First-principles data

Compound & Space group & Case & Method & Remark & Result \\
\hline
an O vacancy near the interface of HfO2/SiO2 on Si(110) & - & 0.5 Å into the amorphous SiO2 from interface 1, the upper (110) face of Si against SiO2, total charge 0, reaction: Si-Si + H2 → Si-H + H-Si & HISS + transition-state theory with a kT/h prefactor & one path at one site in one model; not checked against measurements & log10 of the ZPE-corrected forward rate constant in s⁻¹ at 125 °C -4.3; log10 of the ZPE-corrected forward rate constant in s⁻¹ at 400 °C 2.9; log10(k$_{rev}$/s⁻¹) with zero-point energy correction at 125 °C -13.4; log10(k$_{rev}$/s⁻¹) with zero-point energy correction at 400 °C -2.4 \\
monoclinic hafnia & #14 & complex formed by Si on the Hf site and a Hf vacancy defect, charge -3, spin 1/2, about C1 symmetry, nucleus: O with 2 Hf at 2.11 to 2.21 Å, with the most spin & r2SCAN on HSE06 geometries & in a test radical the isotropic part was over 25% off the all-electron value & ¹⁷O Fermi contact term -93.3 MHz; axial component of the ¹⁷O hyperfine tensor, (A∥ − A$_{iso}$)/2 -124 MHz \\